Simulation summary

When Mn dopant at the coincident-lattice interphase boundary between Ru(0001) and body-centred cubic Ta(110) (solute on the most compressed Ru site, 1 solute per 0.76 nm², 6:5 surface-cell match, 19.5° rotation, Ta strained 0.2% and -1.8%) is calculated with r²SCAN (remark: not checked against measurements; an idealized interface, with no sites tried inside the Ta), the E_seg vs. substitutional solute in bulk Ru (E_seg < 0: segregation favored) is -0.03 eV. When an In atom (bonded to 5 O and 1 H; to 6 O without the defect; 2.21 Å from the defect) at an O vacancy holding one H (charge +1; as H on metal; the missing O was bonded to 4 In; nearest metals In at 2.2 Å, In at 2.4 Å, In at 2.6 Å, In at 2.7 Å and Ga at 2.9 Å) in amorphous In-Ga oxide (In:Ga = 3:1) is calculated with HSE06 on r2SCAN geometries (remark: such values missed their lab check, which had only other elements; a learned potential made the glass), the nuclear quadrupole interaction constant C_Q(¹¹⁵In) is -284 MHz. We ran HSE06 on r2SCAN geometries on a Ga atom (bonded to 4 O; 3.21 Å from the defect) at an O vacancy (charge 0; the missing O was bonded to 3 In; nearest metals In at 1.9 Å, In at 2.0 Å, In at 2.6 Å, Ga at 2.7 Å and Ga at 3.2 Å) in non-crystalline In–Ga–Zn oxide with [In]:[Ga]:[Zn] = 2:1:3 (remark: such values missed their lab check; a learned potential made the glass) and found that its quadrupole interaction constant C_Q of the ⁷¹Ga nucleus is -22.8 MHz. We ran r²SCAN on interstitial P in amorphous Ta₄₀W₃₅Si₂₅ (largest-void insertion with ionic relaxation, mean of the per-site values) (remark: a learned potential made the glass) and found that its q_Bader(P) at the lowest-barrier saddle point is -1.42 e, its atomic volume of P from Bader analysis, saddle point of the easiest hop is 17.0 Å^3, its μ(P) at the saddle point, lowest-barrier hop is 0 μ_B and its P nearest-neighbor distance in the transition state of the easiest hop is 2.33 Å. We ran optB88-vdW//rev-vdW-DF2 on SiH₃Cl adsorbed on the mixed cobalt/silicon-terminated (100) face of CoSi already covered with 3.4 CO species per square nanometer (simulation cell of 1.17 nm² in the surface plane) (remark: the same calculation in rev-vdW-DF2 missed its lab check on clean surfaces; it may split as it lands) and found that its E_ads (negative if bound) is -1.62 eV. We ran ωB97X-D3(BJ) on the post-reaction complex of the ligand exchange Ga(C₂H₅)(CH₃)₂ + Zn(C₂H₅)₂ → Ga(C₂H₅)₂(CH₃) + Zn(C₂H₅)(CH₃) in the gas phase (total electron spin 0) and found that its Ga–C separation for the bond that undergoes scission in the reaction is 2.57 Å, its Ga-C MBO (bond broken on reaction) is 0.15, its Zn–C separation for the bond that undergoes scission in the reaction is 2.82 Å, its Zn-C MBO (bond broken on reaction) is 0.06, its r_Ga–C (bond formed during the reaction) is 2.01 Å and its Ga–C Mayer BO (bond made in the reaction) is 0.93. We ran r2SCAN molecular dynamics on the gallium recoil atom in InGaAs₂ (CuAu-type ordered zinc blende, 4-fold As coordination, 144-atom cell, T = 0 K, PKA direction [0.79 -1 -0.08] at 30° to the closest bond, passing 0.6 Å from the Ga atom 4.1 Å ahead, one MD run, PKA energy 13.1 eV) and found that its PKA displacement magnitude Δr(t = 6.77 fs) is 0.40 Å, its PKA displacement magnitude Δr(t = 8.7 fs) is 0.52 Å, its PKA displacement magnitude Δr(t = 12.72 fs) is 0.74 Å, its PKA displacement magnitude Δr(t = 17.13 fs) is 0.95 Å, its PKA displacement magnitude Δr(t = 27.78 fs) is 1.36 Å and its PKA displacement magnitude Δr(t = 39.45 fs) is 1.73 Å. We ran HISS + transition-state theory with a kT/h prefactor on a dangling bond on a Si atom back-bonded to three Si, near the interface between SiO₂ and Si-strained Si₀.₇₅Ge₀.₂₅(001) (0.8 Å into the Si0.75Ge0.25 from interface 2, total charge 0, reaction: Si-H + NH3 → Si-NH2 + H2) (remark: one path at one site in one model; not checked against measurements) and found that its log10 k_f (k_f in s⁻¹, ZPE-corrected) at 125 °C is 0.4, its log10 k_f (k_f in s⁻¹, ZPE-corrected) at 400 °C is 5.7, its log10 k_−1 (k_−1 in s⁻¹, reverse step, ZPE-corrected) at 125 °C is 0.0 and its log10 k_−1 (k_−1 in s⁻¹, reverse step, ZPE-corrected) at 400 °C is 5.5. We ran HSE06-D3(BJ) on r2SCAN+rVV10 geometries on a SnSe₂-supported ZrSSe layer (Se-Zr-S upward) in AbC BaC registry (stacking listed bottom to top, anions in uppercase, layers strained to a common in-plane lattice constant) (remark: not checked against measurements) and found that its change in electrostatic potential from the bottom vacuum to the top vacuum is 22.9 mV. When an O atom (bonded to 2 In and 3 Zn at 2.10 to 2.41 Å) in a-InZnO (In:Zn = 1:5) (defect-free, melt-quenched sample 6) is calculated with r2SCAN with semicore states (remark: such values missed their lab check; a learned potential made the glass), the C_Q(¹⁷O) is 1.46 MHz. When a pair made of gallium substituting for hafnium and titanium substituting for hafnium in HZO (No. 7) (alloy with ordered site occupancies, energetically preferred defect structure taken separately for each charge) is calculated with HSE06 (remark: not checked against measurements), the E_f(strained) − E_f(unstrained) for q = -1 at E_F = E_VBM, hydrostatic ΔV/V_0 = -1.5% is -61 meV, the E_f(strained) − E_f(unstrained) for q = -1 at E_F = E_VBM, hydrostatic ΔV/V_0 = +1.5% is 21 meV, the change in defect formation energy at -2% biaxial strain in the (001) plane for charge state -1, with the Fermi level at the VBM is -198 meV, the change in defect formation energy at +2% biaxial strain in the (001) plane for charge state -1, with the Fermi level at the VBM is -141 meV, the strain-induced shift in formation energy for charge state q = -1 with E_F at the valence band maximum, uniaxial stress along [100], ε = -1% is 13 meV and the strain-induced shift in formation energy for charge state q = -1 with E_F at the valence band maximum, uniaxial stress along [100], ε = +1% is -45 meV. We ran GGA-PBEsol on B atoms dispersed at random in the lattice interstices of copper dialuminide (No. 140) (c = 6.2/100 per lattice site) (remark: the interstitials may not be on their most stable site) and found that its electronic density of states at the Fermi energy, N(E_F) is 0.29 states/(eV atom).